Calculated properties

Task: estimate the WC result for Ag2IBr (P4/mmm) (remark: doubtful: it includes the strain energy of another functional's geometry).
Answer: energy of mixing from AgBr and AgI in the Fm-3m structure 5.802 meV/atom